First-principles data

With transition-state theory on optB88-vdW//r2SCAN+rVV10 (no better than guessing on published processes), we obtain for the initial uptake of WF6 with no inhibitor on clean W(110) vs. amorphous SiO$_2$ with 4.1 OH/nm² (precursor at 10 Pa) (remark: r2SCAN+rVV10 missed its lab check on sticking probabilities; first steps on ideal surfaces, not a film's selectivity; one patch of a glass that a learned potential made; the slab has a lower form; this approach missed its lab check on selectivity) a log10 of the relative uptake rate on W(110) versus SiO$_2$ at 250 °C of 6.3, a log10 of the relative uptake rate on W(110) versus SiO$_2$ at 400 °C of 6.0 and a log10 of the relative uptake rate on W(110) versus SiO$_2$ at 550 °C of 5.8.